DFT results

| formula | case | method | remark | oxygen K-edge XAS onset (0.25 Mb cross-section threshold) [eV] | O K-edge absorption centroid position in the 528–548 eV window [eV] | E_peak (O K-edge XAS, peak 1 of 3) [eV] | O K-edge NEXAFS peak energy (2nd peak out of 3) [eV] | O K-edge absorption peak energy (3rd of 3 peaks) [eV] |
|---|---|---|---|---|---|---|---|---|
| amorphous InGaZnO4 (a-InGaZnO4) | O atom (neighbours Ga at 1.89 Å (which has 5 O), In at 2.07 Å (6 O), In at 2.28 Å (6 O), In at 2.52 Å (6 O)), quenched, defect-free, sample ID 1, 1 eV broadening applied, energy calibrant: measured ZnO peak | r²SCAN with a full core hole | such values missed their lab check; a learned potential made the glass | 531.78 | 538.51 | 533.2 | 537.4 | 540.4 |